DFT results

crystal & space group & system & theory & computed band-gap energy [eV] \\
\hline
(001)-oriented orthorhombic Ag₂In surface & Cmcm, No. 63 & 7.2 Å thin film & DFT-HSE06 & 0.00 \\
(100)-oriented tetragonal Ca₄BiTe₂Br surface & I4/mmm, No. 139 & 15.7 Å thin film & HISS+SOC & 1.71 \\
Be2SnSiP4 & I-4 & - & GW (G0W0@r²SCAN) & 1.76 \\
monoclinic ordered Mn₄OsSi₀.₅Ge₀.₅ & C2/m, No. 12 & - & r²SCAN+rVV10 & 0.00 \\
monoclinic ordered CdGeP₀.₅Sb₁.₅ & C2, No. 5 & - & r²SCANh & 0.43 \\
trigonal Hf₃NbAl₂ & P-3m1, No. 164 & - & r²SCAN+D3(BJ) & 0.00 \\
cubic Ti₄Ni₇AgAl₄ & P-43m, No. 215 & - & DFT-PBEsol & 0.00 \\
tetragonal Sc₅Pd₄Al & P4/mmm, No. 123 & - & DFT-HSE06 & 0.00 \\
tetragonal ZrTi₂C₃ & I4/mmm, No. 139 & - & HISS & 0.00 \\
(110)-oriented tetragonal SrMg₂Y surface & P4/mmm, No. 123 & 13.9 Å thin film & DFT-PBEsol & 0.00 \\
BaPdS2 & Cmcm & - & MS2 & 0.55 \\
trigonal Sr₂SH₂ & P-3m1, No. 164 & - & r²SCAN-L & 2.16 \\
tetragonal PtPd₃Ni₄ & I4/mmm, No. 139 & - & optB86b-vdW+SOC & 0.00 \\
ScZr₂N₃ & - & film with its surfaces parallel to the (10-10) planes, t_film ≈ 11 Å, surface ∥ parent {211}_cubic, outermost N → O & DFT-HSE06 & 0.00 \\
tetragonal Mg₄ZnSn₃ & P4/mmm, No. 123 & - & rev-vdW-DF2 & 0.00 \\
Fr2AsOF5 & I4mm & (100) surface, 12.7 Å film & DFT (LDA) & 3.19 \\